a test of r²SCAN's magnetic order (no splitting calculated) gives SrGeRuO5 in C2/c a HSE06 mean altermagnetic band splitting of 0.000 eV.